a single F-for-O substitution in an amorphous oxide with cation composition In:Ga:Zn = 1:4:1 (at an O site originally bonded to Ga at 1.80 Å, Ga at 1.81 Å, Ga at 2.03 Å, Fermi level at the conduction band minimum, against ½F2 and ½O2) was studied in HSE06 hybrid DFT (remark: a learned potential made the glass; not checked against measurements; one site in one model; the ion has left its site, so it's more like an interstitial near a neutral vacancy), where its formation energy at charge -1 equals 0.42 eV. Within HSE06 hybrid DFT, amorphous gallium zinc oxide (1:1 Ga:Zn) with one O replaced by N (at an O site originally bonded to Ga at 1.80 Å, Ga at 1.83 Å, Zn at 1.95 Å, Fermi level at the conduction band minimum, against ½N2 and ½O2) (remark: a learned potential made the glass; not checked against measurements, and a related check on crystals missed; a single hole may be bound too weakly; one site in one model) is found to have a formation energy at charge 0 of 4.60 eV. Within optB88-vdW//rev-vdW-DF2, the NH₂ adsorbate on the Rh(111) slab with a pre-existing adlayer of 1.9 Cp rings/nm² (1.57 nm² cell) (remark: the same calculation in rev-vdW-DF2 missed its lab check on clean surfaces) is found to have a formation energy (reference species: NH₃(g), H₂(g)) of -0.33 eV. Within optB88-vdW//rev-vdW-DF2, CH₃C(CH)O_ads on iridium (111) (remark: the same calculation in rev-vdW-DF2 missed its lab check) is found to have a formation energy E_f with respect to gaseous CH₄, H₂O and H₂ of 2.17 eV. an interstitial O2 molecule in amorphous In-Ga-Zn oxide (In:Ga:Zn = 2:1:2) (at a site beside a void where it rests at charge 0 as a triplet O2 molecule, with O bonded to Zn at 2.36 Å, and O bonded to no metal, Fermi level at the conduction band minimum, against O2 gas) was studied in r2SCAN meta-GGA (remark: a learned potential made the glass; not checked against measurements, and a related check on crystals missed; without dispersion; one site in one model; in a larger cell the conduction band may take its electrons), where its formation energy at charge -1 equals 0.71 eV. Within optB88-vdW//rev-vdW-DF2, CH₃N(C)CH₂CH₂N(C)CH₂ on the Al/Co-terminated (110) surface of CoAl (remark: the same calculation in rev-vdW-DF2 missed its lab check) is found to have a formation energy E_f with respect to gaseous CH₄, NH₃ and H₂ of 6.21 eV. Within r2SCAN meta-GGA, amorphous gallium zinc oxide (2:1 Ga:Zn) with one O replaced by F (at an O site originally bonded to Zn at 1.93 Å, Ga at 1.93 Å, Ga at 1.95 Å, Zn at 2.08 Å, Fermi level at the conduction band minimum, against ½F2 and ½O2) (remark: a learned potential made the glass; not checked against measurements; one site in one model; may include the glass's own relaxation) is found to have a formation energy at charge +1 of -0.40 eV and a formation energy at charge -1 of 0.45 eV. PCH3 adsorbed on Cu(111) was studied in rev-vdW-DF2 (remark: this method missed its lab check), where its formation energy E_f with respect to gaseous CH₄, PH₃ and H₂ equals -0.31 eV. CH₃C(CH₂)CH₂_ads on molybdenum (321) was studied in rev-vdW-DF2 (remark: this method missed its lab check), where its formation energy (reference species: CH₄(g), H₂(g)) equals 1.47 eV. Within r2SCAN+rVV10//rev-vdW-DF2, NH₂ adsorbed on Ru(0001) already carrying 11.8 O adatoms per square nanometre (1.02 nm² cell) (remark: the same calculation in rev-vdW-DF2 missed its lab check on clean surfaces) is found to have a formation energy (reference species: NH₃(g), H₂(g)) of -0.33 eV and a change in adsorption energy relative to the clean surface (positive = weaker binding) of 0.48 eV. Within optB88-vdW//rev-vdW-DF2, CH₃NH surface species on a TaSi₂(10-12) slab with silicon termination (remark: the same calculation in rev-vdW-DF2 missed its lab check) is found to have a formation energy E_f with respect to gaseous CH₄, NH₃ and H₂ of -0.42 eV. Co(CO)₂ on the Co/Si-terminated (110) surface of CoSi₂ was studied in rev-vdW-DF2 (remark: this method missed its lab check; some starts fell apart, so it may be short-lived), where its formation energy taking Co(s), CH₄(g), H₂O(g) and H₂(g) as the reference states equals 2.44 eV. Within r2SCAN meta-GGA, amorphous indium gallium oxide (1:1 In:Ga) with one O replaced by N (at an O site originally bonded to Ga at 1.82 Å, In at 2.03 Å, Ga at 2.11 Å, Fermi level at the conduction band minimum, against ½N2 and ½O2) (remark: a learned potential made the glass; not checked against measurements, and a related check on crystals missed; one site in one model) is found to have a formation energy at charge +1 of 5.01 eV. a single F-for-O substitution in an amorphous oxide with cation composition In:Ga:Zn = 2:2:1 (at an O site originally bonded to Ga at 1.88 Å, Ga at 1.93 Å, In at 2.13 Å, Fermi level at the conduction band minimum, against ½F2 and ½O2) was studied in r2SCAN meta-GGA (remark: a learned potential made the glass; not checked against measurements; one site in one model; in a larger cell the conduction band may take its electrons), where its formation energy at charge -1 equals 0.93 eV. Within HSE06 hybrid DFT, near-interface oxygen vacancy in a-HfO₂/a-In₃GaZn₂O₈ (5.5 Å into the amorphous HfO2 from interface 2, at a site bonded to 3 Hf, Fermi level at the VBM of amorphous In3GaZn2O8, against O2 molecules) (remark: one site in one model; not checked against measurements) is found to have a formation energy of the defect with charge q = 0 of 6.25 eV. a single F-for-O substitution in an amorphous oxide with cation composition In:Ga:Zn = 4:1:1 (mean over sites, Fermi level at the conduction band minimum, against ½F2 and ½O2) was studied in r2SCAN meta-GGA (remark: a learned potential made the glass; not checked against measurements; some sites trap no further electrons), where its formation energy at charge +1 equals -1.52 eV. Within RPBE//rev-vdW-DF2, Ta(CO) on N-terminated ε-TaN(10-11) (remark: the same calculation in rev-vdW-DF2 missed its lab check) is found to have a formation energy taking Ta(s), CH₄(g), H₂O(g) and H₂(g) as the reference states of 2.13 eV. a single N-for-O substitution in an amorphous oxide with cation composition In:Ga:Zn = 3:2:1 (at an O site originally bonded to Ga at 1.85 Å, Ga at 1.88 Å, In at 2.20 Å, Fermi level at the conduction band minimum, against ½N2 and ½O2) was studied in DD-PBE0 (remark: a learned potential made the glass; not checked against measurements, and a related check on crystals missed; one site in one model), where its formation energy at charge +1 equals 5.77 eV and its formation energy at charge -1 equals 3.80 eV. O_i in low-density a-InGaZnO₄ (ρ = 5.24 g/cm³) (at a site where it rests at charge 0 as a peroxide ion, with O bonded to Ga at 1.93 Å, Zn at 2.25 Å, In at 2.48 Å, and O bonded to Zn at 2.11 Å, In at 2.15 Å, Zn at 2.38 Å, Fermi level at the conduction band minimum, against ½O2) was studied in HSE06 hybrid DFT (remark: a learned potential made the glass; not checked against measurements, and a related check on crystals missed; a single hole may be bound too weakly; one site in one model; a lower form of another sort isn't counted), where its formation energy at charge -1 equals -0.09 eV. an Al(C₂H₅)I adsorbate on γ-phase TiAl(110) with Al termination was studied in optB88-vdW//rev-vdW-DF2 (remark: the same calculation in rev-vdW-DF2 missed its lab check; some starts fell apart, so it may be short-lived), where its formation energy taking Al(s), CH₄(g), HI(g) and H₂(g) as the reference states equals -1.21 eV. amorphous indium gallium oxide (2:1 In:Ga) with one O replaced by Cl (at an O site originally bonded to Ga at 1.85 Å, In at 2.17 Å, In at 2.18 Å, Ga at 2.23 Å, Fermi level at the conduction band minimum, against ½Cl2 and ½O2) was studied in DD-PBE0 (remark: a learned potential made the glass; not checked against measurements; one site in one model), where its formation energy at charge +1 equals 2.26 eV and its formation energy at charge -1 equals 3.36 eV. Within RPBE//rev-vdW-DF2, CH3CCH3 adsorbed on W(110) (remark: the same calculation in rev-vdW-DF2 missed its lab check) is found to have a formation energy (reference species: CH₄(g), H₂(g)) of 2.79 eV. interstitial H near the interface of Al2SiO5 on GaN(0001) (5.1 Å into the GaN from interface 2, the N face, (000-1), of GaN against Al2SiO5, bonded to 1 Ga + 1 N at charge +1, bonded to 3 Ga at charge -1, Fermi level at the VBM of GaN, against H2 molecules) was studied in HISS (remark: one site in one model; not checked against measurements), where its formation energy of the defect with charge q = +1 equals -1.02 eV, its formation energy of the defect with charge q = 0 equals 3.13 eV and its formation energy of the defect with charge q = -1 equals 5.42 eV. Within r2SCAN meta-GGA, a single Cl-for-O substitution in an amorphous oxide with cation composition In:Ga:Zn = 4:2:3 (at an O site originally bonded to In at 2.10 Å, In at 2.11 Å, In at 2.18 Å, Fermi level at the conduction band minimum, against ½Cl2 and ½O2) (remark: a learned potential made the glass; not checked against measurements; one site in one model; may include the glass's own relaxation; in a larger cell the conduction band may take its electrons; includes a lasting rearrangement of the glass) is found to have a formation energy at charge -1 of 3.70 eV. TiNF₃ on the N/Ti-terminated (100) surface of TiN was studied in optB88-vdW//rev-vdW-DF2 (remark: the same calculation in rev-vdW-DF2 missed its lab check), where its formation energy taking Ti(s), HF(g), NH₃(g) and H₂(g) as the reference states equals -7.19 eV. Cl on O's site in amorphous In-Ga oxide (In:Ga = 3:1) (at an O site originally bonded to Ga at 1.81 Å, Ga at 1.99 Å, In at 2.10 Å, Fermi level at the conduction band minimum, against ½Cl2 and ½O2) was studied in HSE06 (relaxed in HSE06) (remark: a learned potential made the glass; not checked against measurements; one site in one model), where its formation energy at charge +1 equals 2.27 eV. Pt(PF₃)₃* on Si-terminated PtSi(011) (setting with b < a < c) was studied in rev-vdW-DF2 (remark: this method missed its lab check), where its formation energy taking Pt(s), HF(g), PH₃(g) and H₂(g) as the reference states equals -6.73 eV. Within HISS, a near-interface H_i at the GaN(0001)/Al₂O₃ interface (0.6 Å into the amorphous Al2O3 from interface 1, the Ga face, (0001), of GaN against Al2O3, bonded to 1 O at charge +1, bonded to 1 Al at charge -1, Fermi level at the VBM of GaN, against H2 molecules) (remark: one site in one model; not checked against measurements) is found to have a formation energy of the defect with charge q = 0 of 2.82 eV. Within DD-PBE0, chlorine interstitial (Cl_i) in amorphous In-Zn oxide with In:Zn = 1:1 (at a site where it rests at charge -1 as a chloride ion, with Cl bonded to In at 2.59 Å, Zn at 2.73 Å, Zn at 2.74 Å, In at 2.85 Å, Fermi level at the conduction band minimum, against ½Cl2) (remark: a learned potential made the glass; not checked against measurements; one site in one model) is found to have a formation energy at charge -1 of -0.85 eV. Within optB88-vdW//rev-vdW-DF2, SiICH₂CHCH₂ on the Co/Si-terminated (100) surface of CoSi (remark: the same calculation in rev-vdW-DF2 missed its lab check) is found to have a formation energy relative to CH₄(g), SiH₄(g), HI(g) and H₂(g) of -0.25 eV. SiH₃SiH₂/C54-TiSi₂(111) (Si termination, Cl precoverage 10.3 nm⁻²) (1.36 nm² cell) was studied in RPBE//rev-vdW-DF2 (remark: the same calculation in rev-vdW-DF2 missed its lab check on clean surfaces; the surface itself rearranges; the layer rearranges into a higher form than its reference, and a lower one may exist; the layer has a lower arrangement that the search missed; may include a further rebuilding of the surface), where its formation energy (reference species: SiH₄(g), H₂(g)) equals 0.88 eV and its change in adsorption energy relative to the clean surface (positive = weaker binding) equals 0.75 eV. Within HISS, interstitial oxygen in amorphous indium gallium zinc oxide (In:Ga:Zn = 1:2:1) (at a site where it rests at charge 0 as a peroxide ion, with O bonded to Zn at 2.00 Å, Zn at 2.03 Å, Zn at 2.14 Å, and O bonded to Ga at 2.03 Å, Fermi level at the conduction band minimum, against ½O2) (remark: a learned potential made the glass; not checked against measurements, and a related check on crystals missed; a single hole may be bound too weakly; one site in one model) is found to have a formation energy at charge -1 of 0.03 eV.